Calculated properties

Q: What does DFT-LDA give for Sb on the S site (Sb(S)) (next to 3 Mo) in trigonal TiMoS2Te2 (space group #156) (1 out of 8) (remark: doubtful: it includes the strain energy of another functional's geometry)?
A: The substitutional energy is 1.89 eV.

Q: What does PET-MAD-S 1.6 (machine-learned potential) give for Bi on the Te site (Bi(Te)) in hexagonal WHfS2Te2 (space group #187) (1 out of 8) (remark: doubtful: it includes the strain energy of another functional's geometry)?
A: The substitutional energy is 0.36 eV.

Task: estimate the r2SCAN meta-GGA result for Ge on the As site (Ge(As)) (site 1 of 2) in monoclinic ordered GaP0.2As0.8 (space group #8) (1 out of 12) (remark: doubtful).
Answer: substitutional energy 1.41 eV

Q: What does LAK give for N substituting for C in Si5C (space group I-4m2) (1 in 5) (remark: doubtful: it includes the strain energy of another functional's geometry)?
A: The substitutional energy is 0.10 eV.

Task: estimate the r2SCAN meta-GGA result for Te on the Se site (Te(Se)) (4-fold site) in hexagonal Ti3Se4 (space group #176) (1 out of 16).
Answer: substitutional energy 0.91 eV

Q: What does r2SCAN+D3(BJ)-ATM give for Sb on the Si site (Sb(Si)) in monoclinic YScSi2O7 (space group #5) (1 out of 6) (remark: doubtful: it includes the strain energy of another functional's geometry)?
A: The substitutional energy is 6.81 eV.

Task: estimate the vdW-DF-C09 result for Co on the Si site (Co(Si)) (site 1 of 3) in monoclinic ordered Sn0.25Si0.25Ge0.5 (space group #6) (1 out of 6) (remark: doubtful: it includes the strain energy of another functional's geometry).
Answer: substitutional energy 1.30 eV

Q: What does r2SCAN meta-GGA give for Al on the Ir site (Al(Ir)) in orthorhombic TiIrO4 (space group #65) (1 out of 4)?
A: The substitutional energy is -5.99 eV.

Task: estimate the BLYP result for Zr substituting for Ti in TiSi (space group Cmmm) (1 in 16) (remark: doubtful: it includes the strain energy of another functional's geometry).
Answer: substitutional energy 0.04 eV

Task: estimate the DFT (PBE) result for Zr substituting for In (site 2 of 2) in InGaAlN3 (space group Cm) (1 in 6).
Answer: substitutional energy -2.34 eV

Task: estimate the DFT-LDA result for V substituting for Zr in ZrMoS4 (space group P-6m2) (1 in 4) (remark: doubtful: it includes the strain energy of another functional's geometry).
Answer: substitutional energy 1.12 eV

Task: estimate the DFT (PBE) result for Pb on the Cd site (Pb(Cd)) in hexagonal LiCdC12 (space group #191) (1 out of 4) (remark: doubtful: it includes the strain energy of another functional's geometry).
Answer: substitutional energy 1.86 eV

Task: estimate the PBE+D3(BJ) result for Br on the Se site (Br(Se)) (site 2 of 2) in trigonal Al4TeSe2S (space group #156) (1 out of 8).
Answer: substitutional energy 0.68 eV

Task: estimate the PET-OMat-S (machine-learned potential) result for Cd substituting for Ag (next to 1 Ag, 7 Cu and 4 Sn) in AuAg3Cu8Sn4 (space group Cm) (1 in 6).
Answer: substitutional energy 0.24 eV

Q: What does DFT-LDA give for S on the N site (S(N)) (site 5 of 5) in rhombohedral YSc3InN5 (space group #160) (1 out of 20) (remark: doubtful: it includes the strain energy of another functional's geometry)?
A: The substitutional energy is 1.08 eV.

Task: estimate the r2SCAN meta-GGA result for Sn on the P site (Sn(P)) (site 4 of 5) in triclinic In6P5Sb (space group #1) (1 out of 15) (remark: doubtful: it includes the strain energy of another functional's geometry).
Answer: substitutional energy 1.71 eV